| Crystal | System | Functional | Product-state length of the new C-F bond [angstrom] |
|---|---|---|---|
| Si(100) 2×1 with both atoms of every dimer bearing one F | etch step (*Si)2(*SiF)CF + F(g) → (*Si)(*SiF)CF2 + *Si• (F• breaking the C-Si back bond, from the C side; C in place of the reacting Si atom), 1.18 nm² surface cell | r2SCAN+rVV10 | 1.40 |